First-principles data

Si7Ge9 (P3m1) was studied in r2SCAN+rVV10 (remark: doubtful: it includes the strain energy of another functional's geometry), where its energy of formation equals 0.0 eV/atom. HgZn2Se3 (mercury zinc selenide) (C2) was studied in PBEsol, where its energy of formation equals -0.4 eV/atom. Within TPSS, CsSbO2 (C2/c) (remark: doubtful: it includes the strain energy of another functional's geometry) is found to have an energy of formation of -1.6 eV/atom. Ag2RbPS4 (I-42m) was studied in SOGGA, where its energy of formation equals -0.5 eV/atom. Mg2Cd3S3Se2 (R3m) was studied in PBEsol, where its energy of formation equals -0.9 eV/atom. In2Ga3N5 (Imm2) was studied in LAK (remark: doubtful: it includes the strain energy of another functional's geometry), where its energy of formation equals -0.4 eV/atom. BaInSiH (P3m1) was studied in RPA@r2SCAN, where its energy of formation equals -0.4 eV/atom. Within r2SCAN+rVV10, Mg8Ni3Rh (C2/m) is found to have an energy of formation of -0.1 eV/atom. Within BEEF-vdW, intermetallic Hf3Rh (Fm-3m) is found to have an energy of formation of -0.2 eV/atom. Within LDA, SiC3O8 (C2) is found to have an energy of formation of -1.7 eV/atom. Within PET-MAD-S 1.6 (machine-learned potential), Li4AuCl3 (lithium gold chloride) (Pm-3m) is found to have an energy of formation of -1.5 eV/atom. SrZnCl4 (strontium zinc chloride) (I41/a) was studied in PBEsol, where its energy of formation equals -1.9 eV/atom. Within rVV10, Ge2TeS2Se (Cm) is found to have an energy of formation of -0.2 eV/atom. ZrGe2C3 (Imm2) was studied in r²SCAN, where its energy of formation equals 0.2 eV/atom. Within BEEF-vdW, intermetallic Mg3ZnZr4Bi4 (I4mm) is found to have an energy of formation of -0.3 eV/atom. In4Al2P3Sb3 (P3m1) was studied in AM05, where its energy of formation equals -0.1 eV/atom.